DFT results

Within optB88-vdW//rev-vdW-DF2, the reaction Mo((CH3)3CN)2(CH3)Cl* + H* → Mo((CH3)3CN)2Cl* + CH4* on Mo(110) (remark: the same calculation in rev-vdW-DF2 missed its lab check; a ligand is bound by another atom than usual; further bonds break past the saddle) is found to have an activation barrier from the separately adsorbed reactants of 1.08 eV.
the reaction RuCl4* + B* → RuCl3* + BCl* on Ru(0001) was studied in RPBE//rev-vdW-DF2 (remark: the saddle is only one stage's, and another may be higher; DFT didn't follow the whole path), where its activation barrier from the separately adsorbed reactants equals 0.63 eV.
*CH3C(O)CHCHCHCH + *O → *CH3C(O)CHCCHCH + *OH on Ir(111) was studied in rev-vdW-DF2 (remark: this method missed its lab check), where its activation barrier from the separately adsorbed reactants equals 1.43 eV.
Within rev-vdW-DF2, *CH2CHCHCO + *O → *CHCHCHCO + *OH on Rh(111) (remark: this method missed its lab check) is found to have an activation barrier from the separately adsorbed reactants of 1.58 eV.
Within RPBE//rev-vdW-DF2, *C2H4 + *O → *CH2CH + *OH on W(110) is found to have an activation barrier from the separately adsorbed reactants of 1.48 eV.